Relaxed structures from a DFT study of Co on Ti's site at the I2 stacking fault on (0001) in Ti (P63/mmc)

They can include metastable forms and reference structures, such as a clean host or a free molecule. Learned potentials proposed many of the starting structures, and made any amorphous part.

A guest at one site (CoTi119, net moment 2.2 μB), relaxed in r2SCAN:
120
Lattice="8.8077 -5.0851 0 0 10.1703 0 -1.468 -0.8475 23.2781" pbc="T T T"
Co 2.934 1.694 2.085
Ti 5.87 -3.389 2.288
Ti 7.365 -0.861 2.284
Ti 1.441 -0.792 2.291
Ti 4.429 -0.794 2.291
Ti 0.034 1.644 2.291
Ti 5.833 1.646 2.291
Ti 1.527 4.233 2.291
Ti 4.342 4.229 2.291
Ti 7.316 4.224 2.283
Ti 0 6.778 2.288
Ti 2.937 6.809 2.284
Ti 2.936 0.057 4.515
Ti 1.517 2.514 4.515
Ti 4.356 2.515 4.52
Ti 4.4 -2.522 4.589
Ti 7.359 -2.55 4.586
Ti -0.033 -0.019 4.615
Ti 5.904 -0.019 4.614
Ti 7.32 2.535 4.586
Ti 0.016 5.071 4.589
Ti 2.935 5.122 4.614
Ti 5.855 5.071 4.586
Ti 1.471 7.648 4.586
Ti 5.872 -3.391 6.904
Ti 1.482 -0.843 6.913
Ti 4.389 -0.841 6.914
Ti 7.336 -0.848 6.928
Ti 0.011 1.705 6.913
Ti 2.934 1.694 6.859
Ti 5.861 1.703 6.914
Ti 1.466 4.221 6.914
Ti 4.406 4.224 6.914
Ti 7.339 4.237 6.927
Ti -0.001 6.781 6.904
Ti 2.934 6.777 6.928
Ti 2.935 0.001 9.246
Ti 1.468 2.542 9.246
Ti 4.402 2.542 9.245
Ti 4.407 -2.543 9.254
Ti 7.338 -2.545 9.255
Ti -0.001 -0.001 9.261
Ti 5.872 -0.001 9.264
Ti 7.341 2.539 9.255
Ti 0.001 5.088 9.254
Ti 2.935 5.086 9.264
Ti 5.87 5.088 9.255
Ti 1.465 7.627 9.255
Ti 7.34 -4.237 11.608
Ti 2.937 -1.692 11.606
Ti 5.873 -1.695 11.609
Ti 1.469 0.848 11.606
Ti 4.405 0.848 11.606
Ti 7.342 0.848 11.61
Ti 0.003 3.39 11.606
Ti 2.937 3.391 11.606
Ti 5.87 3.389 11.606
Ti 1.468 5.934 11.609
Ti 4.405 5.934 11.61
Ti 0.001 8.476 11.608
Ti 1.469 -0.846 13.949
Ti 4.405 -0.847 13.948
Ti 0.002 1.695 13.949
Ti 2.936 1.695 13.947
Ti 1.469 4.239 13.948
Ti 7.339 4.237 13.949
Ti 5.873 -3.389 13.953
Ti 7.341 -0.848 13.951
Ti 5.873 1.696 13.95
Ti 4.405 4.238 13.95
Ti 0.002 6.78 13.953
Ti 2.936 6.781 13.951
Ti 7.34 -4.238 16.286
Ti 2.937 -1.696 16.286
Ti 5.874 -1.694 16.288
Ti 1.47 0.848 16.293
Ti 4.405 0.848 16.285
Ti 7.34 0.847 16.289
Ti 0 3.391 16.286
Ti 2.937 3.39 16.285
Ti 5.873 3.391 16.288
Ti 1.47 5.934 16.288
Ti 4.404 5.933 16.289
Ti 0 8.476 16.286
Ti 5.872 -3.393 18.606
Ti 1.468 -0.85 18.6
Ti 4.402 -0.846 18.601
Ti 7.343 -0.845 18.608
Ti -0.002 1.696 18.6
Ti 2.938 1.696 18.601
Ti 5.872 1.692 18.607
Ti 1.468 4.236 18.601
Ti 4.401 4.24 18.607
Ti 7.342 4.239 18.603
Ti -0.003 6.782 18.606
Ti 2.939 6.782 18.608
Ti 7.347 -4.233 20.935
Ti 2.929 -1.689 20.935
Ti 5.874 -1.697 20.928
Ti 7.34 0.849 20.947
Ti 4.398 0.85 20.934
Ti 0.002 3.381 20.935
Ti 2.935 3.383 20.934
Ti 5.868 3.388 20.928
Ti 1.467 5.936 20.928
Ti 4.405 5.932 20.947
Ti 0.008 8.479 20.935
Ti 1.466 0.847 20.962
Ti 4.431 -0.864 23.234
Ti 7.311 4.221 23.232
Ti 1.468 4.27 23.234
Ti 2.937 -3.367 23.253
Ti 5.891 -3.402 23.254
Ti 1.467 -0.806 23.267
Ti 0.036 1.674 23.267
Ti 2.9 1.674 23.264
Ti 5.852 1.682 23.255
Ti -1.447 4.226 23.253
Ti 4.383 4.227 23.255
Ti -0.001 6.803 23.254

A guest at one site (CoTi119, net moment 1.9 μB), relaxed in r2SCAN:
120
Lattice="8.8077 -5.0851 0 0 10.1703 0 -1.468 -0.8475 23.2781" pbc="T T T"
Ti 5.879 -3.396 2.305
Ti 7.334 -0.854 2.269
Ti 1.488 -0.844 2.307
Ti 4.393 -0.834 2.297
Ti 0.013 1.711 2.307
Ti 2.933 1.693 2.332
Ti 5.87 1.699 2.294
Ti 1.475 4.221 2.297
Ti 4.407 4.234 2.294
Ti 7.335 4.235 2.281
Ti -0.002 6.789 2.305
Ti 2.927 6.779 2.269
Ti 4.394 -2.533 4.586
Ti 7.347 -2.54 4.61
Ti -0.033 -0.019 4.59
Ti 5.911 -0.021 4.577
Ti 4.364 2.519 4.62
Ti 7.32 2.539 4.615
Ti 0.004 5.072 4.586
Ti 2.937 5.129 4.577
Ti 5.859 5.07 4.615
Ti 1.474 7.633 4.61
Ti 2.953 0.053 4.674
Ti 1.522 2.531 4.674
Ti 5.845 -3.396 6.927
Ti 4.454 -0.851 6.913
Ti 7.373 -0.855 6.937
Ti 1.416 -0.825 6.912
Co 2.649 1.53 6.944
Ti -0.007 1.639 6.912
Ti 5.776 1.624 6.919
Ti 4.294 4.19 6.919
Ti 7.29 4.209 6.933
Ti 1.49 4.283 6.913
Ti -0.019 6.76 6.927
Ti 2.946 6.812 6.937
Ti 2.954 0.024 9.163
Ti 1.498 2.547 9.163
Ti 4.407 2.544 9.248
Ti 7.318 2.513 9.247
Ti 5.835 5.081 9.247
Ti 7.357 -2.559 9.255
Ti 4.421 -2.516 9.276
Ti -0.026 -0.015 9.256
Ti 5.922 -0.03 9.28
Ti 0.031 5.086 9.276
Ti 2.936 5.144 9.28
Ti 1.462 7.651 9.255
Ti 1.488 0.859 11.55
Ti 7.337 -4.238 11.615
Ti 2.946 -1.67 11.573
Ti 5.893 -1.698 11.629
Ti 4.406 0.846 11.564
Ti 7.354 0.855 11.62
Ti 0.027 3.386 11.573
Ti 2.936 3.393 11.564
Ti 5.862 3.384 11.585
Ti 4.417 5.941 11.62
Ti 1.476 5.952 11.629
Ti -0.002 8.473 11.615
Ti 1.476 -0.839 13.927
Ti 4.408 -0.836 13.937
Ti 7.366 -0.846 13.949
Ti 0.012 1.698 13.927
Ti 2.946 1.701 13.919
Ti 5.873 1.692 13.939
Ti 1.48 4.235 13.937
Ti 4.402 4.24 13.939
Ti 7.342 4.239 13.946
Ti 2.95 6.802 13.949
Ti 5.884 -3.393 13.96
Ti 0.004 6.792 13.96
Ti 7.351 -4.232 16.281
Ti 2.941 -1.688 16.274
Ti 5.876 -1.689 16.275
Ti 1.476 0.852 16.264
Ti 4.409 0.853 16.274
Ti 7.344 0.852 16.283
Ti 0.009 3.391 16.274
Ti 2.943 3.392 16.274
Ti 5.878 3.394 16.269
Ti 1.475 5.933 16.275
Ti 4.41 5.934 16.283
Ti 0.011 8.482 16.281
Ti 5.878 -3.382 18.599
Ti 1.473 -0.837 18.595
Ti 4.414 -0.847 18.593
Ti 7.341 -0.848 18.594
Ti 0.012 1.694 18.595
Ti 2.935 1.695 18.592
Ti 5.876 1.703 18.595
Ti 1.474 4.246 18.593
Ti 4.413 4.237 18.595
Ti 7.339 4.237 18.593
Ti 0.01 6.781 18.599
Ti 2.936 6.782 18.594
Ti 7.345 -4.239 20.921
Ti 2.937 -1.695 20.919
Ti 5.877 -1.692 20.929
Ti 7.343 0.846 20.923
Ti 1.475 0.851 20.933
Ti 4.404 0.853 20.918
Ti 0.001 3.391 20.919
Ti 2.941 3.388 20.918
Ti 5.881 3.395 20.929
Ti 1.474 5.936 20.929
Ti 4.405 5.936 20.923
Ti 0.002 8.48 20.921
Ti 2.948 -3.383 23.248
Ti 5.878 -3.402 23.244
Ti 1.469 -0.851 23.248
Ti 4.397 -0.841 23.234
Ti -0.003 1.698 23.248
Ti 5.872 1.687 23.241
Ti -1.455 4.244 23.248
Ti 1.47 4.229 23.234
Ti 4.397 4.242 23.241
Ti -0.008 6.791 23.244
Ti -1.456 -0.841 23.25
Ti 2.94 1.698 23.251

A guest at one site (CoTi119, net moment 1.8 μB), relaxed in r2SCAN:
120
Lattice="8.8077 -5.0851 0 0 10.1703 0 -1.468 -0.8475 23.2781" pbc="T T T"
Ti 1.42 -0.844 2.221
Ti -0.021 1.652 2.221
Ti 7.373 4.257 2.249
Ti 5.838 -3.374 2.296
Ti 7.341 -0.87 2.281
Ti 4.388 -0.842 2.267
Ti 2.952 1.704 2.279
Ti 5.89 1.706 2.256
Ti 1.464 4.221 2.267
Ti 4.422 4.248 2.256
Ti -0.003 6.743 2.296
Ti 2.917 6.793 2.281
Ti -0.005 -0.003 4.533
Ti 7.345 -2.553 4.583
Ti 4.402 -2.54 4.597
Ti 2.92 -0.012 4.571
Ti 5.866 0.002 4.57
Ti 1.449 2.535 4.571
Ti 4.401 2.541 4.582
Ti 7.334 2.547 4.58
Ti 0.002 5.083 4.597
Ti 2.935 5.079 4.57
Ti 5.873 5.078 4.58
Ti 1.462 7.637 4.583
Ti 5.87 -3.395 6.924
Ti 7.33 -0.852 6.917
Ti 1.466 -0.85 6.914
Ti 4.397 -0.844 6.915
Ti -0.003 1.695 6.914
Ti 2.928 1.69 6.915
Ti 5.87 1.691 6.915
Ti 1.468 4.23 6.915
Ti 4.4 4.238 6.915
Ti 7.335 4.235 6.913
Ti -0.005 6.781 6.924
Ti 2.927 6.774 6.917
Ti -0.006 -0.004 9.248
Ti 4.399 -2.546 9.259
Ti 7.336 -2.545 9.261
Ti 2.931 -0.002 9.259
Ti 5.868 -0.003 9.257
Ti 1.464 2.539 9.259
Ti 4.396 2.538 9.257
Ti 7.334 2.539 9.261
Ti -0.005 5.083 9.259
Ti 2.931 5.083 9.257
Ti 5.866 5.082 9.261
Ti 1.464 7.626 9.261
Ti 7.337 -4.242 11.611
Ti 2.934 -1.698 11.614
Ti 5.868 -1.696 11.611
Ti 1.464 0.845 11.608
Ti 4.4 0.846 11.612
Ti 7.337 0.845 11.609
Ti -0.003 3.39 11.614
Ti 2.933 3.387 11.612
Ti 5.868 3.388 11.613
Ti 1.465 5.93 11.611
Ti 4.4 5.932 11.609
Ti -0.005 8.475 11.611
Ti 5.871 -3.392 13.953
Ti 1.463 -0.847 13.953
Ti 4.402 -0.85 13.957
Ti 7.336 -0.849 13.953
Ti -0.002 1.691 13.953
Ti 2.93 1.692 13.954
Ti 5.868 1.694 13.952
Ti 1.465 4.237 13.957
Ti 4.401 4.235 13.952
Ti 7.335 4.235 13.959
Ti -0.002 6.78 13.953
Ti 2.933 6.778 13.953
Ti 7.338 -4.242 16.294
Ti 2.93 -1.692 16.291
Ti 5.865 -1.699 16.291
Ti 1.463 0.845 16.293
Ti 4.403 0.846 16.291
Ti 7.336 0.848 16.281
Ti 0 3.383 16.291
Ti 2.934 3.39 16.291
Ti 5.871 3.39 16.295
Ti 1.461 5.928 16.291
Ti 4.402 5.929 16.281
Ti -0.004 8.476 16.294
Ti 5.878 -3.401 18.604
Ti 1.453 -0.86 18.615
Ti 4.398 -0.844 18.618
Ti 7.343 -0.849 18.593
Ti -0.018 1.688 18.615
Ti 2.935 1.694 18.607
Ti 5.868 1.701 18.606
Ti 1.468 4.231 18.618
Ti 4.407 4.231 18.606
Ti -0.006 6.791 18.604
Ti 2.936 6.783 18.593
Ti 7.335 4.235 18.657
Ti 2.92 -1.689 20.932
Ti 5.873 -1.718 20.917
Ti 7.337 0.811 20.901
Ti 1.484 0.857 20.917
Ti 4.423 0.859 20.942
Ti -0.003 3.373 20.932
Ti 2.955 3.401 20.942
Ti 1.449 5.945 20.917
Ti 4.371 5.949 20.901
Ti 7.318 -4.282 20.978
Ti 5.906 3.41 20.95
Ti -0.049 8.479 20.978
Ti 5.835 -3.415 23.235
Ti 4.42 -0.85 23.235
Ti 7.327 -0.869 23.234
Ti 1.462 -0.809 23.235
Co -1.162 -0.671 23.24
Ti 0.031 1.671 23.235
Ti 2.965 1.712 23.234
Ti 5.963 1.738 23.234
Ti 1.474 4.253 23.235
Ti 4.486 4.295 23.234
Ti -0.04 6.761 23.235
Ti 2.911 6.78 23.234

A guest at one site (CoTi119, net moment 3.7 μB), relaxed in r2SCAN:
120
Lattice="8.8077 -5.0851 0 0 10.1703 0 -1.468 -0.8475 23.2781" pbc="T T T"
Ti 5.883 -3.397 2.285
Ti 1.476 -0.852 2.287
Ti 7.329 -0.855 2.294
Ti 4.404 -0.834 2.295
Ti 0 1.704 2.287
Ti 2.926 1.689 2.285
Ti 5.885 1.689 2.294
Ti 1.48 4.23 2.295
Ti 7.332 4.233 2.287
Ti 4.405 4.252 2.294
Ti 0 6.793 2.285
Ti 2.924 6.774 2.294
Ti 4.404 -2.543 4.589
Ti 7.348 -2.546 4.619
Ti 0 0 4.636
Ti 2.929 -0.005 4.619
Ti 5.872 0 4.626
Ti 1.46 2.538 4.619
Ti 4.404 2.543 4.589
Ti 7.339 2.552 4.618
Ti 0 5.085 4.589
Ti 2.936 5.086 4.626
Ti 5.88 5.079 4.618
Ti 1.469 7.637 4.619
Ti 5.839 -3.372 6.914
Ti 4.387 -0.862 6.944
Ti 7.359 -0.856 6.943
Ti 1.417 -0.818 6.947
Ti 0 1.636 6.947
Ti 2.969 1.714 6.914
Ti 5.868 1.717 6.943
Ti 1.447 4.229 6.944
Ti 4.421 4.224 6.943
Ti 7.391 4.266 6.948
Ti 0 6.742 6.913
Ti 2.938 6.801 6.943
Ti 7.345 -2.555 9.256
Ti 4.412 -2.548 9.28
Co 0 0 9.285
Ti 2.922 0.001 9.256
Ti 5.871 0.001 9.262
Ti 1.462 2.529 9.256
Ti 4.394 2.537 9.28
Ti 7.347 2.554 9.255
Ti 0 5.094 9.28
Ti 2.936 5.084 9.261
Ti 5.886 5.085 9.256
Ti 1.46 7.639 9.256
Ti 7.351 -4.244 11.592
Ti 2.964 -1.71 11.633
Ti 5.899 -1.706 11.604
Ti 1.461 0.843 11.591
Ti 4.381 0.832 11.605
Ti 7.34 0.876 11.604
Ti 0.002 3.421 11.633
Ti 2.912 3.378 11.605
Ti 5.847 3.375 11.632
Ti 4.429 5.918 11.605
Ti 1.473 5.962 11.604
Ti 0.001 8.488 11.592
Ti 5.887 -3.396 13.927
Ti 1.463 -0.842 13.915
Ti 0.003 1.687 13.915
Ti 2.923 1.688 13.929
Ti 7.346 4.241 13.917
Ti 0.002 6.795 13.927
Ti 4.412 -0.851 13.953
Ti 7.34 -0.841 13.954
Ti 5.868 1.692 13.952
Ti 1.47 4.246 13.953
Ti 4.4 4.234 13.952
Ti 2.942 6.777 13.954
Ti 7.343 -4.235 16.278
Ti 2.932 -1.688 16.282
Ti 5.869 -1.698 16.279
Ti 1.465 0.845 16.278
Ti 4.407 0.848 16.278
Ti 7.343 0.851 16.277
Ti 0.004 3.383 16.282
Ti 2.939 3.392 16.278
Ti 5.876 3.392 16.283
Ti 1.465 5.931 16.279
Ti 4.409 5.933 16.277
Ti 0.004 8.477 16.278
Ti 5.873 -3.39 18.595
Ti 1.469 -0.847 18.596
Ti 4.404 -0.848 18.599
Ti 7.341 -0.848 18.591
Ti 0.001 1.695 18.596
Ti 2.936 1.695 18.588
Ti 5.872 1.695 18.598
Ti 1.468 4.238 18.599
Ti 4.405 4.237 18.598
Ti 7.341 4.238 18.59
Ti 0.001 6.781 18.595
Ti 2.936 6.781 18.591
Ti 7.34 -4.244 20.922
Ti 2.937 -1.702 20.924
Ti 5.878 -1.691 20.923
Ti 7.341 0.841 20.92
Ti 1.475 0.851 20.92
Ti 4.399 0.851 20.923
Ti -0.005 3.394 20.924
Ti 2.936 3.384 20.923
Ti 5.878 3.394 20.924
Ti 1.474 5.936 20.923
Ti 4.398 5.936 20.92
Ti -0.005 8.478 20.922
Ti 5.872 -3.39 23.238
Ti 1.469 -0.847 23.239
Ti 4.405 -0.848 23.243
Ti 0.001 1.695 23.239
Ti 5.872 1.695 23.239
Ti 1.469 4.238 23.243
Ti 4.404 4.238 23.239
Ti 0 6.78 23.239
Ti -1.467 -0.847 23.255
Ti 7.34 -0.848 23.251
Ti 2.937 1.695 23.25
Ti 2.936 6.78 23.251

A guest at one site (CoTi119, net moment 1.9 μB), relaxed in r2SCAN:
120
Lattice="8.8077 -5.0851 0 0 10.1703 0 -1.468 -0.8475 23.2781" pbc="T T T"
Ti 5.865 -3.385 2.303
Ti 1.475 -0.84 2.293
Ti 4.399 -0.839 2.292
Ti 7.344 -0.832 2.268
Ti 0.017 1.706 2.295
Ti 2.936 1.704 2.331
Ti 5.857 1.706 2.294
Ti 1.463 4.226 2.304
Ti 4.411 4.227 2.304
Ti 7.338 4.253 2.268
Ti 0.009 6.786 2.303
Ti 2.937 6.792 2.281
Ti 4.397 -2.517 4.612
Ti 7.353 -2.532 4.586
Ti -0.038 -0.016 4.575
Ti 5.91 -0.016 4.575
Ti 2.936 0.053 4.62
Ti 7.326 2.552 4.585
Ti 0.003 5.085 4.606
Ti 2.936 5.129 4.589
Ti 5.869 5.084 4.607
Ti 1.475 7.654 4.613
Ti 1.505 2.508 4.671
Ti 4.368 2.508 4.67
Ti 5.878 -3.359 6.925
Ti 7.363 -0.865 6.935
Ti 1.452 -0.727 6.917
Ti 4.42 -0.729 6.917
Ti -0.026 1.658 6.912
Ti 5.896 1.658 6.911
Co 2.935 2.035 6.943
Ti 7.316 4.219 6.934
Ti 1.511 4.278 6.91
Ti 4.358 4.275 6.91
Ti -0.008 6.811 6.926
Ti 2.936 6.845 6.932
Ti 4.42 -2.503 9.247
Ti 2.934 0.005 9.243
Ti 1.478 2.52 9.161
Ti 4.394 2.522 9.163
Ti 1.451 7.666 9.246
Ti 7.353 -2.562 9.272
Ti -0.05 -0.022 9.277
Ti 5.922 -0.023 9.278
Ti 7.323 2.523 9.272
Ti 0.024 5.085 9.254
Ti 2.934 5.123 9.255
Ti 5.847 5.083 9.253
Ti 2.936 3.378 11.546
Ti 7.327 -4.243 11.623
Ti 2.937 -1.673 11.58
Ti 5.874 -1.701 11.621
Ti 7.354 0.842 11.624
Ti 1.467 0.855 11.564
Ti 4.408 0.855 11.562
Ti 0.018 3.378 11.571
Ti 5.856 3.378 11.575
Ti 1.468 5.945 11.619
Ti 4.406 5.945 11.616
Ti 0 8.469 11.617
Ti 7.357 -0.855 13.946
Ti 1.469 -0.842 13.938
Ti 4.402 -0.837 13.937
Ti 0.004 1.695 13.935
Ti 2.94 1.698 13.917
Ti 5.868 1.691 13.937
Ti 1.475 4.231 13.926
Ti 4.396 4.236 13.926
Ti 7.331 4.23 13.945
Ti 2.941 6.793 13.944
Ti 5.869 -3.394 13.959
Ti 0.003 6.782 13.958
Ti 7.346 -4.237 16.279
Ti 2.938 -1.695 16.273
Ti 5.872 -1.69 16.274
Ti 7.339 0.848 16.28
Ti 1.473 0.852 16.267
Ti 4.401 0.85 16.272
Ti 0.003 3.391 16.273
Ti 2.939 3.388 16.267
Ti 5.871 3.393 16.267
Ti 1.471 5.931 16.274
Ti 4.402 5.929 16.281
Ti 0.001 8.478 16.28
Ti 5.873 -3.383 18.594
Ti 1.47 -0.838 18.591
Ti 4.409 -0.846 18.591
Ti 7.339 -0.848 18.596
Ti 0.006 1.695 18.593
Ti 2.933 1.697 18.593
Ti 5.872 1.702 18.591
Ti 1.471 4.244 18.589
Ti 4.406 4.237 18.593
Ti 7.336 4.238 18.593
Ti 0.005 6.78 18.597
Ti 2.933 6.782 18.596
Ti 7.341 -4.23 20.919
Ti 2.933 -1.69 20.917
Ti 5.873 -1.693 20.925
Ti 1.469 0.85 20.93
Ti 4.405 0.855 20.918
Ti 7.338 0.853 20.922
Ti 0.005 3.394 20.918
Ti 2.934 3.394 20.919
Ti 5.873 3.392 20.924
Ti 1.469 5.931 20.927
Ti 4.408 5.937 20.921
Ti 0.005 8.481 20.917
Ti 2.943 -3.379 23.24
Ti 5.873 -3.395 23.246
Ti -1.459 -0.838 23.233
Ti 1.469 -0.843 23.247
Ti 4.397 -0.837 23.233
Ti -0.001 1.704 23.246
Ti 2.939 1.704 23.247
Ti 5.872 1.69 23.245
Ti -1.455 4.246 23.242
Ti 1.469 4.233 23.247
Ti 4.393 4.246 23.242
Ti -0.005 6.792 23.241

A guest at one site (CoTi119, net moment 1.7 μB), relaxed in r2SCAN:
120
Lattice="8.8077 -5.0851 0 0 10.1703 0 -1.468 -0.8475 23.2781" pbc="T T T"
Ti 0 0.001 0.016
Ti 5.844 -3.37 2.257
Ti 7.346 -0.866 2.277
Ti 1.425 -0.839 2.335
Ti 4.395 -0.836 2.289
Ti -0.014 1.655 2.335
Ti 2.958 1.708 2.277
Ti 5.898 1.71 2.296
Ti 1.473 4.225 2.289
Ti 4.429 4.254 2.296
Ti 7.38 4.262 2.308
Ti 0.003 6.747 2.257
Ti 2.922 6.796 2.277
Ti 7.305 -2.562 4.593
Ti 4.385 -2.535 4.588
Ti 2.939 0.043 4.593
Ti 5.892 0.005 4.591
Co 0.305 0.177 4.593
Ti 1.506 2.525 4.593
Ti 4.445 2.567 4.587
Ti 7.435 2.583 4.592
Ti -0.004 5.066 4.588
Ti 2.949 5.101 4.591
Ti 5.954 5.149 4.592
Ti 1.433 7.609 4.593
Ti 5.839 -3.369 6.937
Ti 7.349 -0.862 6.92
Ti 1.424 -0.838 6.859
Ti 4.396 -0.844 6.909
Ti -0.014 1.654 6.859
Ti 2.961 1.71 6.914
Ti 5.889 1.709 6.899
Ti 1.466 4.23 6.909
Ti 4.424 4.247 6.899
Ti 7.378 4.261 6.887
Ti 0.001 6.742 6.937
Ti 2.928 6.796 6.92
Ti 0 0.001 9.193
Ti 2.927 -0.006 9.24
Ti 5.878 0.006 9.234
Ti 1.458 2.539 9.24
Ti 4.404 2.543 9.249
Ti 7.339 2.548 9.246
Ti 2.943 5.088 9.234
Ti 5.875 5.082 9.246
Ti 4.408 -2.537 9.267
Ti 7.353 -2.545 9.251
Ti 0.006 5.087 9.267
Ti 1.472 7.642 9.251
Ti 7.344 -4.236 11.596
Ti 2.941 -1.688 11.607
Ti 5.88 -1.688 11.601
Ti 4.407 0.848 11.594
Ti 1.472 0.851 11.587
Ti 7.343 0.851 11.599
Ti 0.008 3.392 11.607
Ti 2.938 3.394 11.594
Ti 5.873 3.392 11.6
Ti 1.478 5.937 11.601
Ti 4.408 5.934 11.599
Ti 0.002 8.479 11.596
Ti 5.879 -3.386 13.94
Ti 1.47 -0.841 13.938
Ti 4.411 -0.844 13.944
Ti 7.344 -0.844 13.943
Ti 0.006 1.695 13.938
Ti 2.937 1.696 13.934
Ti 5.874 1.699 13.94
Ti 1.474 4.243 13.944
Ti 4.407 4.238 13.94
Ti 7.342 4.239 13.938
Ti 0.006 6.785 13.94
Ti 2.94 6.783 13.943
Ti 7.344 -4.236 16.277
Ti 2.939 -1.692 16.278
Ti 5.876 -1.692 16.279
Ti 1.473 0.851 16.276
Ti 4.406 0.852 16.276
Ti 7.344 0.85 16.274
Ti 0.004 3.392 16.278
Ti 2.94 3.391 16.276
Ti 5.878 3.394 16.28
Ti 1.472 5.936 16.279
Ti 4.408 5.936 16.274
Ti 0.003 8.479 16.277
Ti 5.876 -3.389 18.594
Ti 1.471 -0.845 18.595
Ti 4.406 -0.844 18.598
Ti 7.345 -0.844 18.595
Ti 0.003 1.697 18.595
Ti 2.939 1.698 18.596
Ti 5.874 1.696 18.593
Ti 1.472 4.239 18.598
Ti 4.406 4.24 18.593
Ti 7.344 4.241 18.602
Ti 0.002 6.785 18.594
Ti 2.941 6.784 18.595
Ti 7.344 -4.237 20.927
Ti 2.936 -1.687 20.926
Ti 5.871 -1.694 20.922
Ti 1.469 0.849 20.923
Ti 4.409 0.85 20.926
Ti 7.342 0.852 20.916
Ti 0.006 3.388 20.926
Ti 2.94 3.395 20.926
Ti 5.878 3.394 20.926
Ti 1.467 5.933 20.922
Ti 4.409 5.933 20.916
Ti 0.003 8.48 20.927
Ti 2.941 -3.384 23.229
Ti 5.885 -3.394 23.241
Ti 2.939 1.697 23.242
Ti 5.875 1.709 23.242
Ti -1.461 4.24 23.229
Ti 4.417 4.234 23.242
Ti 0.002 6.795 23.241
Ti 1.459 -0.853 23.252
Ti 4.407 -0.841 23.253
Ti -0.01 1.691 23.252
Ti 1.474 4.238 23.253

A guest at one site (CoTi119, net moment 1.9 μB), relaxed in r2SCAN:
120
Lattice="8.8077 -5.0851 0 0 10.1703 0 -1.468 -0.8475 23.2781" pbc="T T T"
Ti 1.496 2.511 0.011
Ti 4.376 2.511 0.011
Ti 5.881 -3.369 2.276
Ti 7.354 -0.859 2.275
Ti 1.458 -0.741 2.276
Ti 4.414 -0.742 2.276
Ti 0.003 1.658 2.276
Ti 5.868 1.658 2.276
Co 2.936 2.056 2.273
Ti 7.326 4.225 2.275
Ti 1.504 4.262 2.275
Ti 4.367 4.262 2.275
Ti -0.009 6.801 2.276
Ti 2.936 6.824 2.275
Ti 1.495 2.513 4.529
Ti 4.376 2.514 4.53
Ti 4.402 -2.513 4.567
Ti 7.358 -2.544 4.591
Ti -0.032 -0.013 4.605
Ti 2.935 0.049 4.555
Ti 5.902 -0.013 4.605
Ti 7.32 2.541 4.591
Ti 0.012 5.084 4.578
Ti 2.935 5.113 4.59
Ti 5.858 5.083 4.577
Ti 1.468 7.657 4.567
Ti 5.865 -3.384 6.899
Ti 1.475 -0.838 6.909
Ti 4.395 -0.838 6.91
Ti 7.34 -0.836 6.921
Ti 0.011 1.704 6.911
Ti 2.934 1.699 6.857
Ti 5.86 1.704 6.911
Ti 1.464 4.227 6.901
Ti 4.406 4.228 6.901
Ti 7.336 4.248 6.921
Ti 0.005 6.787 6.899
Ti 2.935 6.786 6.908
Ti 4.404 -2.538 9.249
Ti 7.335 -2.539 9.249
Ti 2.935 0.006 9.246
Ti 1.467 2.548 9.247
Ti 4.404 2.549 9.247
Ti 7.343 2.545 9.25
Ti 0.001 5.092 9.249
Ti 2.936 5.092 9.248
Ti 5.869 5.092 9.249
Ti 1.467 7.633 9.249
Ti -0.001 0.003 9.259
Ti 5.872 0.003 9.259
Ti 7.34 -4.232 11.603
Ti 2.936 -1.687 11.602
Ti 5.872 -1.69 11.603
Ti 1.469 0.854 11.601
Ti 4.405 0.854 11.602
Ti 7.341 0.853 11.605
Ti 0.001 3.394 11.601
Ti 2.937 3.397 11.599
Ti 5.872 3.395 11.599
Ti 1.47 5.938 11.6
Ti 4.404 5.938 11.602
Ti 0.001 8.48 11.604
Ti 5.872 -3.384 13.946
Ti 1.469 -0.839 13.946
Ti 4.406 -0.842 13.943
Ti 7.34 -0.843 13.946
Ti 0.002 1.701 13.945
Ti 2.936 1.701 13.944
Ti 5.873 1.702 13.945
Ti 1.469 4.245 13.942
Ti 4.406 4.242 13.944
Ti 7.339 4.242 13.944
Ti 0.003 6.785 13.947
Ti 2.935 6.786 13.945
Ti 7.341 -4.231 16.28
Ti 2.935 -1.691 16.279
Ti 5.873 -1.69 16.281
Ti 1.469 0.852 16.288
Ti 4.404 0.855 16.28
Ti 7.34 0.853 16.284
Ti 0.002 3.396 16.281
Ti 2.936 3.395 16.281
Ti 5.873 3.396 16.281
Ti 1.469 5.936 16.283
Ti 4.405 5.938 16.283
Ti 0.002 8.48 16.279
Ti 5.872 -3.39 18.6
Ti 1.468 -0.84 18.602
Ti 4.401 -0.841 18.591
Ti 7.346 -0.842 18.601
Ti 0.002 1.701 18.602
Ti 2.935 1.701 18.602
Ti 5.873 1.696 18.6
Ti 1.468 4.24 18.601
Ti 4.398 4.244 18.601
Ti 7.343 4.244 18.592
Ti -0.001 6.788 18.6
Ti 2.938 6.788 18.601
Ti 7.352 -4.228 20.924
Ti 2.928 -1.686 20.925
Ti 5.875 -1.685 20.912
Ti 4.393 0.857 20.924
Ti 7.345 0.854 20.938
Ti -0.002 3.379 20.935
Ti 2.939 3.379 20.935
Ti 5.87 3.4 20.912
Ti 1.468 5.939 20.926
Ti 4.399 5.939 20.938
Ti 0.009 8.484 20.926
Ti 1.468 0.85 20.974
Ti 5.892 -3.392 23.23
Ti 4.434 -0.859 23.213
Ti 5.851 1.693 23.23
Ti -1.454 4.236 23.243
Ti 4.39 4.236 23.243
Ti 7.309 4.225 23.214
Ti 1.468 4.264 23.23
Ti 2.936 -3.359 23.252
Ti 1.467 -0.8 23.261
Ti 0 6.811 23.253
